Simulation summary

compound, space group, theory, lowest zone-center optical phonon frequency (negative if imaginary) [1/cm]
tetragonal zirconium orthogermanate (ZrGeO4), "I41md, #109", hybrid DFT (HSE06), 57.04